compound & space group & system & method & remark & result \\
\hline
ordered Mg$_{0.75}$Cd$_{0.25}$Te & P$\bar{4}$3m, No. 215 & $\mathrm{Bi_{Cd}}$ center, ordered compound, μ$_{i}$ set to the pure elements & HSE06 hybrid DFT & not checked against measurements & formation energy (E$_{F}$ = E$_{g}$/2) 1.76 eV; favoured charge state with the Fermi energy at the middle of the band gap 1 e; energy of formation for net charge +1 with the electron chemical potential at the VBM 0.39 eV; energy of formation for net charge 0 with the electron chemical potential at the VBM 2.23 eV; energy of formation for net charge -1 with the electron chemical potential at the VBM 4.45 eV \\
ordered AlSb$_{0.125}$As$_{0.875}$ & F$\bar{4}$3m, No. 216 & $\mathrm{Cl_{Sb}}$ center, ordered compound, μ$_{i}$ set to the pure elements & rev-vdW-DF2 with HSE06 band edges & not checked against measurements & formation energy (E$_{F}$ = E$_{g}$/2) -0.50 eV; favoured charge state with the Fermi energy at the middle of the band gap 2 e \\
ordered Ga$_{0.75}$Al$_{0.25}$P & P$\bar{4}$3m, No. 215 & $\mathrm{Fe_{Ga}}$ center, ordered compound, μ$_{i}$ set to the pure elements & rev-vdW-DF2 with HSE06 band edges & not checked against measurements & formation energy (E$_{F}$ = E$_{g}$/2) 1.69 eV; favoured charge state with the Fermi energy at the middle of the band gap -1 e \\
YAl$_{3}$N$_{4}$ & Cm, No. 8 & $\mathrm{Rh_{Al}}$ center, ordered-alloy cell, site 2a, N coordination number 4, mean distance to these N atoms 1.95 Å, with elemental reference states as the atomic chemical potentials & r2SCAN with HSE06 band edges & not checked against measurements & formation energy (E$_{F}$ = E$_{g}$/2) 5.40 eV; favoured charge state with the Fermi energy at the middle of the band gap 0.00 e \\
2H-molybdenum(IV) selenide & - & $\mathrm{Gd_{Mo}}$ center, using elemental reference phases for the atomic chemical potentials & r2SCAN+rVV10 with HSE06 band edges & the guest's 4f shell is frozen; not checked against measurements & formation energy (E$_{F}$ = E$_{g}$/2) -0.03 eV; favoured charge state with the Fermi energy at the middle of the band gap -1 e \\
ordered ZnSe$_{0.25}$S$_{0.75}$ & P$\bar{4}$3m, No. 215 & $\mathrm{Ge_{S}}$ center, ordered compound, μ$_{i}$ set to the pure elements & rev-vdW-DF2 with HSE06 band edges & not checked against measurements & formation energy (E$_{F}$ = E$_{g}$/2) 3.97 eV; favoured charge state with the Fermi energy at the middle of the band gap 0.00 e \\
MgZnSe2 & P-4m2 & Ru on Zn's site, an ordered alloy, with the pure elements as reservoirs & r2SCAN+rVV10 with HSE06 band edges & not checked against measurements & formation energy (E$_{F}$ = E$_{g}$/2) 3.37 eV; favoured charge state with the Fermi energy at the middle of the band gap 0.00 e \\
normal spinel magnesium aluminium oxide & - & $\mathrm{Ta_{Mg}}$ center, using elemental reference phases for the atomic chemical potentials & rev-vdW-DF2 with HSE06 band edges & an unsure finite-size correction; not checked against measurements & formation energy (E$_{F}$ = E$_{g}$/2) 3.54 eV; favoured charge state with the Fermi energy at the middle of the band gap 3 e \\